Computed values

When Gd3KNa2S6 [C2/m] is calculated with HSE06, the bulk modulus B is 45 GPa.